- Bi4Al5Ir3O18 in P2, (001) surface: r²SCAN work function 5.8 eV